DFT results

transition-state theory on HSE06-D3(BJ)//r2SCAN+rVV10 gives tricarbonyl(trimethylenemethane)ruthenium adsorbed on a full inhibitor layer of pivalic acid (bound by tBuCOOH + OH* → C5H9O2* + H2O; 0.7 per nm²) on methylated a-SiO2 (SiOCH model) with 2.8 Si-CH3 and 1.4 OH per nm² (1.45 nm² supercell) (remark: not checked against measurements; one patch of a glass that a learned potential made; the slab may have a lower form; with estimated vibrations) a 150 °C rate constant for desorption as the intact molecule, as log10(k/s⁻¹) of 11.4 and a 250 °C rate constant for desorption as the intact molecule, as log10(k/s⁻¹) of 12.6.